| Crystal | System | Method | Remark | Result |
|---|---|---|---|---|
| fcc Cu(110) with 3.7 O atoms per nm², deposited at random and annealed | mean of 2 samples, 108 Å² surface cell | r2SCAN + Boltzmann transport | this method missed its lab check | 1 − p, with p the Fuchs specularity parameter (0 for specular reflection) 0.626; thickness-normalized surface resistivity contribution, Δρ·t per surface, thick film, current-direction average 8.24 μΩ cm nm; (ρ − ρ$_{bulk}$)·d per surface of a thick film, current parallel to [1$\bar{1}$0] 7.95 μΩ cm nm; (ρ − ρ$_{bulk}$)·d per surface of a thick film, current parallel to [001] 8.53 μΩ cm nm |
| wurtzite-type AlN with magnesium substituted on 12.5% and molybdenum on 4.17% of the cation sites | zero stress, one Al$_{40}$Mg$_6$Mo$_2$N$_{48}$ SQS supercell, best unconstrained minimum-energy path found for switching 48 f.u. | DFT (LDA) | not checked against measurements | polarization reversal barrier 74.9 meV per formula unit |
| gas-phase dissociation SiH3OO⁻ (rearranged) → SiH3O⁻ + O | parent molecule: silylperoxyl radical | ωB97M-V//ωB97X-D3(BJ) | not checked against measurements | dissociation energy D_0 2.12 eV |
| amorphous phase of In-Ga-Zn-O with 3:1:1 cation stoichiometry | O atom (bonded to 3 In; 3.01 Å from the defect) at an O vacancy holding two H (charge 0; as two H on metals; the missing O was bonded to 3 In; nearest metals In at 2.0 Å, In at 2.2 Å, In at 2.5 Å, Zn at 2.6 Å and In at 3.6 Å) | DFT (r2SCAN) | such values missed their lab check; a learned potential made the glass | ¹⁷O quadrupole coupling C_Q (eQV_zz/h) 4.80 MHz; asymmetry parameter η of the electric field gradient tensor 0.60 |
| EtSH adsorbed on chlorinated rutile TiO2(110), with 2.6 terminal Cl and 2.6 bridging Cl per nm² | coverage 0.87 per nm², intact | r2SCAN+rVV10 | not checked against measurements; depends on the slab's thickness | energy of adsorption, negative when adsorption is favorable -1.29 eV |
| HF-modified wurtzite ZnO(10$\bar{1}$0) (1.5 molecules/nm² adsorbed on the clean surface) | removal of one surface atom as ZnF2(g), surface unit cell of 1.34 nm² | rev-vdW-DF2//r2SCAN+rVV10 | not checked against measurements; an upper bound | ΔE$_{removal}$ at the most favorable site found, with any ligands drawn from the surface 3.26 eV |
| a bilayer of α-In2Se3 (fourfold side up) on α-In2Se3 (fourfold side down) midway between AbBcA BaCcB and AbBcA CbAaC stacking | under a vertical pressure of 0.5 GPa, sites lettered from the bottom, anions in capitals | HSE06-D3(BJ) on r2SCAN+rVV10 geometries | not checked against measurements; a layer's own planes slip at some shifts, so it may keep its form only by symmetry; sensitive to the layer spacing, which this method didn't relax | energy (enthalpy) relative to AbBcA BaCcB stacking 39.44 meV per unit cell |
| protolytic equilibrium [SbCl$_2$(OH)(H$_2$O)] ⇌ [SbCl$_2$(OH)$_2$]⁻ + H⁺ in aqueous medium | - | PBE0-D3(BJ)/SMD//B3LYP-D4 with 12 explicit outer waters | the same calculation in ωB97M-V/SMD missed its lab check; the method's mean absolute error on like measurements is 2.2 log units | pK_a at 25 °C 0.9 |